Simulation summary

With LAK on r2SCAN geometries, we obtain for an O atom (bonded to 3 In at 2.07 to 2.22 Å) in low-density amorphous InGaZnO4 (5.53 g/cm³) (pristine structure from quench run 4) (remark: such values missed their lab check; a learned potential made the glass) a quadrupole coupling C_Q of ¹⁷O of 3.40 MHz.